Calculated properties

WSe₂, W knock-on, 2H stacking, 6 Se nearest neighbours, 0 K, 150-atom cell with r2SCAN+rVV10 lattice parameters, initial velocity roughly 3° from [10-10], at 65° to a bond, line of flight passing 1.5 Å from the W atom 2.9 Å ahead
functional: r2SCAN molecular dynamics
remark: not checked against measurements; from the kinematics of one head-on collision with a free atom
E_min of Xe ions to transfer Ed (any surviving defect): 29.2 eV
E_min of electrons to transfer Ed (any surviving defect): 1130 keV

zircon-type HfSiO₄, vanadium incorporated on the hafnium sublattice, net charge -2, spin state S = 3/2, defect symmetry ~C2v
functional: DD-PBE0 on HSE06 geometries
total net spin on hafnium atoms: 0.01 electrons
total net spin on oxygen atoms: 0.23 electrons
total net spin on silicon atoms: 0.02 electrons
total net spin on vanadium atoms: 2.73 electrons

OH-terminated amorphous HfO₂ (6.7 OH nm⁻²), C atom (in C7H12HfNO; bonded to 3 H and N; one of 2 alike) of the adsorbed product of the step O-Hf(C5H5)(NMe2)2* + H2O → O-Hf(C5H5)(NMe2)(OH)* + HNMe2 (earlier: HfCp(NMe2)3 binds at O-H and loses NMe2 as HNMe2), surface concentration Γ = 0.84 nm⁻²
functional: r2SCAN on r2SCAN+rVV10 geometries
remark: one small patch, and a learned potential made the glass; the product may have lower forms
C Bader charge (ground state): 0.39 e
net Bader charge of the core-ionized carbon atom, core-hole charge included: -0.73 e
number of electrons gained by the adsorbate on core-hole formation from Bader analysis, which overestimates the charge transfer: 0.13
initial-state C 1s CLS range over like atoms (max − min): 0.14 eV

reaction AlH2(Me-amd)* → AlH(Me-amd)* + H* on Co(0001), Me-amd: N,N'-dimethylacetamidinate
functional: optB88-vdW//rev-vdW-DF2
remark: this method puts whole depositions too far uphill
reaction energy with each species adsorbed separately: -0.70 eV

amorphous In-Ga-Zn oxide (In:Ga:Zn = 3:1:1), Ga atom (with a share of the trapped electrons; neighbours O at 1.93, 1.94 and 2.00 Å; nearest metal In at 2.66 Å; 2.24 Å from the defect) at an O vacancy holding one H (charge -1; as H on metal; the missing O was bonded to 2 In and 1 Ga; nearest metals In at 2.0 Å, Ga at 2.2 Å, In at 2.3 Å, In at 3.4 Å and Ga at 3.6 Å)
functional: r²SCAN
remark: a learned potential made the glass; metals trap two of the electrons, and in HSE06 such forms are almost never as stable as charge +1
increase in s-electron count within the atomic sphere relative to the same atom without the defect: 0.07

gaseous Mg(NCO)2, name: bis(isocyanato)magnesium
functional: binary-encounter-Bethe (BEB) theory on G0W0 levels//ωB97X-D3(BJ)
remark: this method missed its lab check
total electron ionization (EI) cross-section maximum: 11.7 Å²

In-Zn-O in the amorphous phase (In:Zn at. ratio 1:3), O atom (bonded to 1 In and 3 Zn; 3.39 Å from the defect) at an O vacancy holding one H (charge -1; as H on metal; the missing O was bonded to 1 In and 3 Zn; nearest metals Zn at 1.9 Å, Zn at 2.0 Å, Zn at 2.1 Å, In at 2.2 Å and Zn at 3.1 Å)
functional: HSE06 on r2SCAN geometries
remark: such values missed their lab check; a learned potential made the glass; it may ionize in a larger cell; metals trap two of the electrons, and in HSE06 such forms are almost never as stable as charge +1; the sign means little, as η is near 1
NQCC C_Q for ¹⁷O: -2.11 MHz

amorphous TiSi2O6, one NO molecule, at one cell's bottleneck, in a ring of 3 Ti, 4 Si and 7 O atoms, centred 2.12 Å from the nearest atom of the undisturbed glass, closest contact O to O 2.47 Å, at the transition state
functional: r2SCAN+rVV10
remark: a learned potential made the glass; the search can miss sites where the gas takes an electron or reacts; the top is approximate, as no saddle converged
highest harmonic eigenfrequency of the guest with the glass immobilised: 1970 cm⁻¹
2nd highest harmonic frequency of the guest (host atoms fixed): 290 cm⁻¹
3rd highest harmonic frequency of the guest (host atoms fixed): 230 cm⁻¹
harmonic vibrational frequency of the guest's 4th highest mode with the glass atoms frozen: 210 cm⁻¹
harmonic vibrational frequency of the guest's 5th highest mode with the glass atoms frozen: 130 cm⁻¹

cubic AlRu in Pm-3m, #221, kink in the [1-11]-oriented step on the (110) surface, unreconstructed (10 7 -2) vicinal, kink spacing 12.0 Å, terrace width 8.9 Å, kink with 0.5 excess Al atoms relative to bulk and terraces, averaged over Ru atoms with 8 neighbours within 3.09 Å
functional: PBEsol
outward displacement from the bulk position normal to the vicinal surface: -0.13 Å
average bond length change relative to bulk: -2.2 %
mean energy of the filled d states (EF set to zero): -1.73 eV

beta-Si₃N₄, defect pair of a silicon antisite on the nitrogen site and aluminum incorporated on the silicon sublattice, N site surrounded by 3 Si atoms averaging 1.73 Å away, m_tot(q = +3) = 1 μB, m_tot(q = +2) = 0 μB, q = +2 not in its ground-state configuration
functional: DD-r2SCAN
remark: one charge is never the lowest (negative U)
charge-state transition level (3+/2+) referenced to the VBM: 1.24 eV
charge-state transition level (3+/2+) under the CBM: 5.71 eV

wurtzite GaN, defect pair of interstitial fluorine and sulfur incorporated on the nitrogen sublattice, charge 0, Cs symmetry, local vibrational mode: the 3rd highest of 7, mostly of atoms other than the defect's F, in a phonon gap
functional: PBEsol at r2SCAN's lattice
remark: its lab check passed, but had no case like this
harmonic wavenumber ν̃: 506 cm⁻¹

reactant complex of the gas-phase ligand exchange Cu(P(CH3)3)Cp + AlCl3 → Cu(P(CH3)3)Cl + AlCpCl2, singlet spin state
functional: r2SCAN-D4//ωB97X-D3(BJ)
remark: not checked against measurements
298 K enthalpy referenced to the isolated reactants: -105.6 kJ/mol